First-principles data

crystal, space group, system, method, theoretical bandgap energy [eV]
Ti2Fe3Al, No. 123, under uniaxial strain of +1% in the [001] direction, rMS-RPBEl, 0.0
MgHg2ZnTe4, Pmm2, -3% uniaxial strain along [001], HSE, 1.2